DFT results

Within HSE06, a Si dangling bond (backed by three Si, a model of the Pb1 centre) near the interface of Si(001) surface covered with SiO2 (0.6 Å into the Si from interface 2, total charge 0, reaction: Si-H + HF → Si-F + H2) (remark: one path at one site in one model; the products have a lower arrangement; not checked against measurements) is found to have a final-state energy relative to the isolated neutral passivated site and gas-phase HF of -0.30 eV.